Simulation summary

chalcopyrite BeSiAs2 / r2SCAN+rVV10 / highest zone-centre line's slope with pressure 8.88 cm⁻¹ per GPa / highest zone-centre line's Grüneisen parameter 1.36 / highest Raman-active line's slope with pressure 8.88 cm⁻¹ per GPa / least Grüneisen parameter of a zone-centre line above 50 cm⁻¹ -0.62 / bulk modulus under hydrostatic pressure 86 GPa / highest vibration at Γ, without the longitudinal shift 560 cm⁻¹